Computed values

[DFT-r2SCAN] TiRhZn in P-3m1: abs. cross section per particle volume (small sphere in water, 400–700 nm) = 13 μm²/μm³, abs. cross section per particle volume (small sphere in water, 700–1350 nm) = 4.0 μm²/μm³
[DFT-r2SCAN] L12 Ni3Sn: abs. cross section per particle volume (small sphere in water, 400–700 nm) = 22 μm²/μm³, abs. cross section per particle volume (small sphere in water, 700–1350 nm) = 2.7 μm²/μm³
[DFT-r2SCAN] Hf6AlBi2 in P-62m: abs. cross section per particle volume (small sphere in water, 400–700 nm) = 14 μm²/μm³, abs. cross section per particle volume (small sphere in water, 700–1350 nm) = 3.7 μm²/μm³
[DFT-r2SCAN] Pd-Pt-Ga compound PdPt2Ga2 in R-3m: abs. cross section per particle volume (small sphere in water, 400–700 nm) = 21 μm²/μm³, abs. cross section per particle volume (small sphere in water, 700–1350 nm) = 4.8 μm²/μm³
[r²SCAN+rVV10] C8H24Br3N4O4Pd in C2: abs. cross section per particle volume (small sphere in water, 400–700 nm) = 2.5 μm²/μm³, abs. cross section per particle volume (small sphere in water, 700–1350 nm) = 16 μm²/μm³
[DFT-r2SCAN] MgV2Rh9 in P4/mmm: abs. cross section per particle volume (small sphere in water, 400–700 nm) = 6.5 μm²/μm³, abs. cross section per particle volume (small sphere in water, 700–1350 nm) = 2.0 μm²/μm³
[DFT-r2SCAN] Pd5CuAs in P4/mmm: abs. cross section per particle volume (small sphere in water, 400–700 nm) = 17 μm²/μm³, abs. cross section per particle volume (small sphere in water, 700–1350 nm) = 4.8 μm²/μm³
[DFT-r2SCAN] barium strontium germanide Ba2SrGe2 in Immm: abs. cross section per particle volume (small sphere in water, 400–700 nm) = 17 μm²/μm³, abs. cross section per particle volume (small sphere in water, 700–1350 nm) = 3.3 μm²/μm³
[r²SCAN+rVV10] strontium gold phosphide Sr2AuP2 in C2/m: abs. cross section per particle volume (small sphere in water, 400–700 nm) = 10 μm²/μm³, abs. cross section per particle volume (small sphere in water, 700–1350 nm) = 2.7 μm²/μm³
[DFT-r2SCAN] Zr-Ru-Ga compound ZrRuGa in P-62m: abs. cross section per particle volume (small sphere in water, 400–700 nm) = 9.8 μm²/μm³, abs. cross section per particle volume (small sphere in water, 700–1350 nm) = 5.7 μm²/μm³
[DFT-r2SCAN] La-Co-Ni compound La4CoNi in P21/m: abs. cross section per particle volume (small sphere in water, 400–700 nm) = 16 μm²/μm³, abs. cross section per particle volume (small sphere in water, 700–1350 nm) = 4.5 μm²/μm³
[DFT-r2SCAN] palladium platinum boride PdPt4B in C2/c: abs. cross section per particle volume (small sphere in water, 400–700 nm) = 18 μm²/μm³, abs. cross section per particle volume (small sphere in water, 700–1350 nm) = 3.5 μm²/μm³
[DFT-r2SCAN] Zr-Ru-Rh compound Zr4RuRh3 in I4/mmm: abs. cross section per particle volume (small sphere in water, 400–700 nm) = 15 μm²/μm³, abs. cross section per particle volume (small sphere in water, 700–1350 nm) = 6.5 μm²/μm³
[DFT-r2SCAN] Ba-Pd-Cu compound Ba2Pd5Cu5 in Pmmm: abs. cross section per particle volume (small sphere in water, 400–700 nm) = 18 μm²/μm³, abs. cross section per particle volume (small sphere in water, 700–1350 nm) = 6.3 μm²/μm³
[DFT-r2SCAN] Sc2RhGa in P4/mmm: abs. cross section per particle volume (small sphere in water, 400–700 nm) = 17 μm²/μm³, abs. cross section per particle volume (small sphere in water, 700–1350 nm) = 7.5 μm²/μm³
[DFT-r2SCAN] Ca-Rh-Zn compound Ca2RhZn in P21/m: abs. cross section per particle volume (small sphere in water, 400–700 nm) = 22 μm²/μm³, abs. cross section per particle volume (small sphere in water, 700–1350 nm) = 6.7 μm²/μm³
[DFT-r2SCAN] LaMgAu2Ga in I-4m2: abs. cross section per particle volume (small sphere in water, 400–700 nm) = 23 μm²/μm³, abs. cross section per particle volume (small sphere in water, 700–1350 nm) = 5.1 μm²/μm³
[DFT-r2SCAN] Zn-Al compound Zn3Al in Pmmm: abs. cross section per particle volume (small sphere in water, 400–700 nm) = 6.4 μm²/μm³, abs. cross section per particle volume (small sphere in water, 700–1350 nm) = 0.38 μm²/μm³
[DFT-r2SCAN] calcium platinum boride Ca2PtB10 in Pbam: abs. cross section per particle volume (small sphere in water, 400–700 nm) = 11 μm²/μm³, abs. cross section per particle volume (small sphere in water, 700–1350 nm) = 1.7 μm²/μm³
[DFT-r2SCAN] scandium rhodium palladium phosphide Sc3Rh5Pd2P2 in I4/mmm: abs. cross section per particle volume (small sphere in water, 400–700 nm) = 13 μm²/μm³, abs. cross section per particle volume (small sphere in water, 700–1350 nm) = 5.2 μm²/μm³
[DFT-r2SCAN] Hf-Ir compound Hf2Ir in Fd-3m: abs. cross section per particle volume (small sphere in water, 400–700 nm) = 11 μm²/μm³, abs. cross section per particle volume (small sphere in water, 700–1350 nm) = 4.1 μm²/μm³
[DFT-r2SCAN] Y-Co-Ga compound Y2CoGa in Amm2: abs. cross section per particle volume (small sphere in water, 400–700 nm) = 23 μm²/μm³, abs. cross section per particle volume (small sphere in water, 700–1350 nm) = 5.9 μm²/μm³
[DFT-r2SCAN] lanthanum aluminum silicide LaAlSi in I41md: abs. cross section per particle volume (small sphere in water, 400–700 nm) = 15 μm²/μm³, abs. cross section per particle volume (small sphere in water, 700–1350 nm) = 5.4 μm²/μm³
[DFT-r2SCAN] Sm-Pd-Cd compound Sm2Pd2Cd in P4/mbm: abs. cross section per particle volume (small sphere in water, 400–700 nm) = 20 μm²/μm³, abs. cross section per particle volume (small sphere in water, 700–1350 nm) = 6.0 μm²/μm³